Q: What does DFT (r2SCAN) give for SrMgNiH₄ (P2₁3)?
A: The bulk modulus B is 52 GPa.

Q: What does DFT (r2SCAN) give for ScMg4Zn5 (P4/mmm)?
A: The magnetic moment per atom is 0.0 μB per atom.

Task: estimate the hybrid DFT (HSE06) result for Cs₃Ge₂Cl₇ (I4/mmm).
Answer: calculated smallest direct gap 1.82 eV and calculated SOC-corrected band gap 1.76 eV

Task: estimate the DFT (r2SCAN) result for BiCu₂RuO₆ (C2/c).
Answer: local magnetic moment on Cu -0.47 μ_B and local magnetic moment on Ru 1.31 μ_B

Q: What does DFT (r2SCAN) give for CaGeSeO₆ (P3̄1c)?
A: The rate of change of the band gap with pressure is 50.7 meV/GPa, the calculated dE_g/d ln V is -5.97 eV, the calculated aV (lowest direct gap) is -6.04 eV and the bulk modulus is 118 GPa.

Task: estimate the DFT (r2SCAN) result for Ca₂Au (Pnma).
Answer: unscreened free-electron (Drude) plasma energy 3.14 eV, lowest principal unscreened plasma frequency 2.85 eV, lowest plasmon frequency 3.53 eV, width of the transparent region above the plasmon frequency 0.00 eV, −ε′/ε″ (633 nm) 0.84 and solar absorptance αs (opaque) 34 %

Q: What does r2SCAN+rVV10 give for C₁₄H₂₈N₂O₄ (P1̄)?
A: The second-order elastic constant C11 is 31.0 GPa, the second-order elastic constant C12 is 10.7 GPa, the second-order elastic constant C13 is 11.3 GPa, the second-order elastic constant C22 is 25.4 GPa, the second-order elastic constant C23 is 11.6 GPa and the second-order elastic constant C33 is 22.3 GPa.

Task: estimate the DFT (r2SCAN) result for Zr2Si2TeS (P4mm).
Answer: 4d-projected electron count per Zr site in the occupied bands 3.1, mean energy of the filled zirconium 4d states measured from the Fermi level -3.02 eV, 3p-projected electron count per Si site in the occupied bands 2.8, 5s-projected electron count per Te site in the occupied bands 1.7, mean energy of the filled tellurium 5s states measured from the Fermi level -11.64 eV and 5p-projected electron count per Te site in the occupied bands 4.3

Q: What does DFT (r2SCAN) give for caesium hydrogen monofluorophosphate (P1̄)?
A: The enthalpy of formation is -2.3 eV/atom.

Q: What does hybrid DFT (HSE06) give for Gd₄Cr₄O₁₁ (P1)?
A: The largest sphere-integrated Gd moment magnitude is 6.88 μ_B and the largest sphere-integrated Cr moment magnitude is 2.68 μ_B.

Task: estimate the DFT (r2SCAN) result for MnPt3Zn (C2/c).
Answer: size of the spin moment per manganese atom with spin-orbit interaction included 3.94 μ_B

Q: What does r2SCAN+rVV10 give for Sr₂SnBi₂ (P4/mbm)?
A: The mean atomic volume is 34 Å3/atom.

Q: What does DFT (r2SCAN) give for YbHg3 (P63/mmc)?
A: The mean atomic volume is 24 Å3/atom.

Task: estimate the DFT (r2SCAN) result for Ta₆MoCr (I4/mmm).
Answer: enthalpy of formation 0.0 eV/atom

Task: estimate the r2SCAN+rVV10 result for In₂SnI₂Br₂ (C2/m).
Answer: hole effective mass mh* at 2° from the (100) normal 0.38 m_0, m* of holes at 2° from the c-axis 0.81 m_0 and hole effective mass along the b axis 0.86 m_0

Task: estimate the r2SCAN+U result for Ba2NiRuO6 (Fm-3m).
Answer: reflectivity (450 nm) 37 %, reflectivity (550 nm) 33 %, reflectivity (633 nm) 32 % and reflectivity (650 nm) 31 %

Task: estimate the DFT (r2SCAN) result for Ti₆Pd₇Al₁₆ (Fm3̄m).
Answer: colour parameter L* 79, a* value 0.00, CIELAB b* (+ yellow, − blue) 6 and metric chroma C*ab 6

Task: estimate the r2SCAN+rVV10 shifted to the HSE06 gap result for Tl3PmHo2Se6 (C2/m).
Answer: refractive index at 589 nm for light polarized along b 2.97, refractive index along the a axis at 589 nm 2.97 and RI (λ = 589 nm, ⊥ ab plane) 3.07

Q: What does r2SCAN+rVV10 give for Li₂SrNpCl₈ (P2/m)?
A: The magnetic moment per atom is 0.2 μB per atom.

Q: What does r2SCAN+rVV10 give for NiAu₃Bi₈ (R3̄)?
A: The width of the photon-energy range with hyperbolic dispersion is 0.00 eV and the average interband contribution to Im(ε) in the 800–2500 nm range is 56.

Task: estimate the DFT (r2SCAN) result for Ba2ZnGa5 (Cmcm).
Answer: enthalpy of formation -0.4 eV/atom

Task: estimate the DFT (r2SCAN) result for ZrIr6Al5 (Cmmm).
Answer: average Bader volume per Zr atom 11.0 Å^3, average Bader volume per Ir atom 22.8 Å^3 and average Bader volume per Al atom 4.6 Å^3

Q: What does r2SCAN+rVV10 give for C14H16N4O3 (P-1)?
A: The average partial charge on carbon by Bader partitioning is 0.53 e, the average partial charge on hydrogen by Bader partitioning is 0.09 e, the average partial charge on oxygen by Bader partitioning is -1.23 e and the average partial charge on nitrogen by Bader partitioning is -1.28 e.

Task: estimate the r2SCAN+U result for RbMg4Mn6O15 (Im-3m).
Answer: reflectivity (450 nm) 16 %, reflectivity (550 nm) 10 %, reflectivity (633 nm) 7 % and reflectivity (650 nm) 7 %